[r²SCAN with independent particles and HSE06's gap, at long wavelengths] BaYCuS3 (barium yttrium copper sulfide) (space group Cmcm), gap: HSE06, wavelength: 589, thickness: 500: static refractive index in the independent-particle approximation = 2.40, Δn(ω→0) in the IPA = 0.074
[r²SCAN with independent particles and HSE06's gap, at long wavelengths] tetragonal ZrOS (space group P4/nmm), gap: HSE06, wavelength: 589, thickness: 500: static refractive index in the independent-particle approximation = 2.94, Δn(ω→0) in the IPA = 0.048
[r²SCAN with independent particles and HSE06's gap, at long wavelengths] chalcopyrite InAgS2 (space group I-42d), gap: HSE06, wavelength: 589, thickness: 500: static refractive index in the independent-particle approximation = 2.47, Δn(ω→0) in the IPA = 0.024 [observed: refractive index 2.5 (chalcopyrite)]
[r²SCAN with independent particles and HSE06's gap, at long wavelengths] witherite (BaCO3) (space group Pnma), gap: HSE06, wavelength: 589, thickness: 500: static refractive index in the independent-particle approximation = 1.65, Δn(ω→0) in the IPA = 0.145 [observed: refractive index 1.62 (aragonite type, average over the principal directions), size of the birefringence 0.148 (witherite, single crystal, at 589 nm)]
[r²SCAN with independent particles and G0W0's gap, at long wavelengths] HfSnO4 (hafnium tin oxide) (space group Cmmm), gap: G0W0, wavelength: 589, thickness: 500: static refractive index in the independent-particle approximation = 1.93, Δn(ω→0) in the IPA = 0.101
[r²SCAN with independent particles and G0W0's gap, at long wavelengths] orthorhombic CaTiO3 (space group Pnma), gap: G0W0, wavelength: 589, thickness: 500: static refractive index in the independent-particle approximation = 2.20, Δn(ω→0) in the IPA = 0.004 [observed: refractive index 2.34 (perovskite, mean index), size of the birefringence 0.017 (perovskite, at 589 nm)]
[r²SCAN with independent particles and HSE06's gap, at long wavelengths] wurtzite-stannite CdCu2SiSe4, gap: HSE06, wavelength: 589, thickness: 500: static refractive index in the independent-particle approximation = 2.67, Δn(ω→0) in the IPA = 0.056
[r²SCAN+U with independent particles and HSE06's gap, at long wavelengths] Ga4V2O9 (gallium vanadium oxide) (space group C2/m), gap: HSE06, wavelength: 589, thickness: 500: static refractive index in the independent-particle approximation = 1.93, Δn(ω→0) in the IPA = 0.056
[r²SCAN with independent particles and HSE06's gap, at long wavelengths] Lu2MoO6 (space group C2/c), gap: HSE06, wavelength: 589, thickness: 500: static refractive index in the independent-particle approximation = 2.17, Δn(ω→0) in the IPA = 0.111
[r²SCAN with independent particles and HSE06's gap, at long wavelengths] GaAlS3 (space group Cc), gap: HSE06, wavelength: 589, thickness: 500: static refractive index in the independent-particle approximation = 2.23, Δn(ω→0) in the IPA = 0.026
[r²SCAN with independent particles and HSE06's gap, at long wavelengths] Ga2MgGeN4 (space group I-42m), gap: HSE06, wavelength: 589, thickness: 500: static refractive index in the independent-particle approximation = 2.18, Δn(ω→0) in the IPA = 0.017
[r²SCAN+rVV10 with independent particles and HSE06's gap, at long wavelengths] LiRb2PO4 (space group Cmc2_1), gap: HSE06, wavelength: 589, thickness: 500: static refractive index in the independent-particle approximation = 1.58, Δn(ω→0) in the IPA = 0.007
[r²SCAN with independent particles and HSE06's gap, at long wavelengths] CsSm2CuSe4 (space group Cmcm), gap: HSE06, wavelength: 589, thickness: 500: static refractive index in the independent-particle approximation = 2.50, Δn(ω→0) in the IPA = 0.131
[r²SCAN with independent particles and G0W0's gap, at long wavelengths] BaSi4O9 (space group P-6c2), gap: G0W0, wavelength: 193, thickness: 500: static refractive index in the independent-particle approximation = 1.59, Δn(ω→0) in the IPA = 0.011
[r²SCAN with independent particles and G0W0's gap, at long wavelengths] rutile SnO2 (space group P42/mnm), gap: G0W0, wavelength: 589, thickness: 500: static refractive index in the independent-particle approximation = 1.91, Δn(ω→0) in the IPA = 0.077 [observed: refractive index 2.045 (cassiterite, single crystal, at 589 nm, mean of principal indices), size of the birefringence 0.097 (cassiterite (rutile), at 589 nm)]
[r²SCAN with independent particles and HSE06's gap, at long wavelengths] BaLa2ZnO5 (barium lanthanum zinc oxide) (space group I4/mcm), gap: HSE06, wavelength: 589, thickness: 500: static refractive index in the independent-particle approximation = 2.03, Δn(ω→0) in the IPA = 0.016
[r²SCAN with independent particles and G0W0's gap, at long wavelengths] byströmite (MgSb2O6), gap: G0W0, wavelength: 589, thickness: 500: static refractive index in the independent-particle approximation = 1.85, Δn(ω→0) in the IPA = 0.079 [observed: refractive index 1.885 (bystromite, at 589 nm)]
[r²SCAN with independent particles and HSE06's gap, at long wavelengths] TiSn2O6 (titanium tin oxide) (space group P4_2/mnm), gap: HSE06, wavelength: 589, thickness: 500: static refractive index in the independent-particle approximation = 2.08, Δn(ω→0) in the IPA = 0.118
[r²SCAN+U with independent particles and HSE06's gap, at long wavelengths] spinel MnFe2O4 (space group Fd-3m), gap: HSE06, wavelength: 589, thickness: 500: static refractive index in the independent-particle approximation = 2.31, Δn(ω→0) in the IPA = 0.000 [observed: refractive index 2.3 (jacobsite, at 589 nm)]
[r²SCAN with independent particles and HSE06's gap, at long wavelengths] HfW2O8 (hafnium tungsten oxide) (space group C2/c), gap: HSE06, wavelength: 589, thickness: 500: static refractive index in the independent-particle approximation = 2.07, Δn(ω→0) in the IPA = 0.130
[r²SCAN with independent particles and HSE06's gap, at long wavelengths] BiMg2VO6 (bismuth magnesium vanadium oxide) (space group Cmcm), gap: HSE06, wavelength: 589, thickness: 500: static refractive index in the independent-particle approximation = 2.00, Δn(ω→0) in the IPA = 0.053
[r²SCAN with independent particles and HSE06's gap, at long wavelengths] Ag2SeO4 (space group Fddd), gap: HSE06, wavelength: 589, thickness: 500: static refractive index in the independent-particle approximation = 1.93, Δn(ω→0) in the IPA = 0.021
[r²SCAN with independent particles and HSE06's gap, at long wavelengths] hexagonal perovskite Nb4Ba5O15, gap: HSE06, wavelength: 589, thickness: 500: static refractive index in the independent-particle approximation = 2.13, Δn(ω→0) in the IPA = 0.098
[r²SCAN with independent particles and HSE06's gap, at long wavelengths] BaSiN2 (space group Cmce), gap: HSE06, wavelength: 589, thickness: 500: static refractive index in the independent-particle approximation = 2.16, Δn(ω→0) in the IPA = 0.024